monoclinic InVTe₂O₈ (P2₁/c, No. 14) was studied in r2SCAN+rVV10, where its first-neighbor distance r(V–O) equals 1.62 Å, its first-neighbor distance r(Te–O) equals 1.86 Å and its first-neighbor distance r(In–O) equals 2.07 Å.
Within r2SCAN+U, orthorhombic TaV₂O₆ (Amm2, No. 38) is found to have a first-neighbor distance r(V–O) of 1.79 Å and a first-neighbor distance r(Ta–O) of 1.90 Å.
orthorhombic Sr₂ZnO₃ (Pnma, No. 62) was studied in r2SCAN, where its first-neighbor distance r(Zn–O) equals 1.96 Å and its first-neighbor distance r(Sr–O) equals 2.48 Å.
Within r2SCAN+rVV10, rhombohedral YMo₆Te₈ (R3̄, No. 148) is found to have a shortest Mo–Mo distance of 2.69 Å, a first-neighbor distance r(Mo–Te) of 2.69 Å and a first-neighbor distance r(Y–Te) of 2.97 Å.
PdO2 (P-3m1) was studied in r2SCAN+rVV10, where its first-neighbor distance r(Pd–O) equals 2.01 Å.
Within r2SCAN, cubic Mg₄Ir₇As₆ (Im3̄m, No. 229) is found to have a first-neighbor distance r(Ir–As) of 2.53 Å and a first-neighbor distance r(Mg–Ir) of 2.87 Å.
B1 ScS was studied in r2SCAN, where its first-neighbor distance r(Sc–S) equals 2.60 Å.
Within r2SCAN+rVV10, monoclinic InAlS₂ (C2/m, No. 12) is found to have a first-neighbor distance r(Al–S) of 2.25 Å and a first-neighbor distance r(In–S) of 2.94 Å.
Within r2SCAN, tetragonal Ag₂BeGeSe₄ (I4̄, No. 82) is found to have a first-neighbor distance r(Be–Se) of 2.24 Å, a first-neighbor distance r(Ge–Se) of 2.39 Å and a first-neighbor distance r(Ag–Se) of 2.65 Å.
Within r2SCAN+rVV10, monoclinic ThSe₂Br₂ (C2/m, No. 12) is found to have a shortest Se–Se distance of 2.36 Å and a first-neighbor distance r(Th–Br) of 2.93 Å.
Within r2SCAN+rVV10, C13H12Br2N4OPb (P-1) is found to have a first-neighbor distance r(Pb–N) of 2.61 Å.
Within r2SCAN, trigonal Mg₃Ta₆O₁₁ (P3̄m1, No. 164) is found to have a first-neighbor distance r(Mg–O) of 1.98 Å and a first-neighbor distance r(Ta–O) of 2.08 Å.
NiO2 (P63mc) was studied in r2SCAN+U+rVV10, where its first-neighbor distance r(Ni–O) equals 1.86 Å.
trigonal Sb₂S (P3̄m1, No. 164) was studied in r2SCAN+rVV10, where its first-neighbor distance r(Sb–S) equals 2.72 Å and its shortest Sb–Sb distance equals 2.86 Å.
Gd2PbAt2 (P-3m1) was studied in r2SCAN+rVV10, where its first-neighbor distance r(Gd–Pb) equals 3.09 Å and its first-neighbor distance r(Gd–At) equals 3.29 Å.
Within r2SCAN, HoNiO₃ perovskite (Pnma, No. 62) is found to have a first-neighbor distance r(Ni–O) of 1.91 Å and a first-neighbor distance r(Ho–O) of 2.23 Å.